When the reaction CoCp(CO)2 → Co(C5H5)(CO)* + CO (CoCp(CO)2 = dicarbonyl(cyclopentadienyl)cobalt) on amorphous SiO2 surface with an OH density of 4.1 nm⁻² (1.45 nm² cell, gas at 10 Pa) is calculated with transition-state theory on rev-vdW-DF2//r²SCAN+rVV10 (remark: this method missed its lab check on sticking probabilities; one patch of a glass that a learned potential made; the slab has a lower form; with estimated vibrations), the log10 of the net rate per site in s⁻¹ at 150 °C, ignoring competing reactions is -17.3, the log10 of the net rate per site in s⁻¹ at 250 °C, ignoring competing reactions is -14.0, the log10 of the net rate per site in s⁻¹ at 350 °C, ignoring competing reactions is -11.8 and the log10 of the net rate per site in s⁻¹ at 450 °C, ignoring competing reactions is -10.1.

When the reaction Mo(CO)6 → Mo(CO)5* + CO at a full inhibitor layer of butanoic acid (bound by nPrCOOH + NH2* → C4H7O2* + NH3; 4.3 per nm²), less one molecule per cell, on amorphous Si3N4 surface with 4.3 NH2 nm⁻² and 4.3 NH nm⁻² (1.16 nm² cell, gas at 10 Pa) is calculated with transition-state theory on HSE06-D3(BJ)//r²SCAN+rVV10 (remark: not checked against measurements; an unconfirmed saddle; its edge-sharing tetrahedra may be unusually reactive; one patch of a glass that a learned potential made; the separated products may be too high; the slab has a lower form; with estimated vibrations), the log10 of the net rate per site in s⁻¹ at 150 °C, ignoring competing reactions is -14.6, the log10 of the net rate per site in s⁻¹ at 250 °C, ignoring competing reactions is -11.8 and the log10 of the net rate per site in s⁻¹ at 350 °C, ignoring competing reactions is -10.0.